AsSe2 (C2), small electron polaron; r2SCAN+rVV10; E_trap 0.11 eV; level depth from the CBM (E_CBM − E) 0.78 eV; lattice deformation energy 0.67 eV
zinc phosphorus trisulfide (C2/m), missing P atom; r2SCAN+rVV10 with HSE06 band edges; number of unpaired electrons (q = +1) 0.00; number of unpaired electrons (q = 0) 1; number of unpaired electrons (q = -1) 0.00; number of unpaired electrons (q = -3) 0.00
zirconium monoarsenide (Fm-3m), (100) facet, outermost layer ZrAs, subsurface ZrAs; r2SCAN; mean tensile surface stress (τ_11 + τ_22)/2 2.3 N/m
beryllium bromide (Ibam), (110) facet, outermost layer Br, subsurface Br and 2 Be, from the bulk band edges; HSE06; VBM depth below vacuum 7.80 eV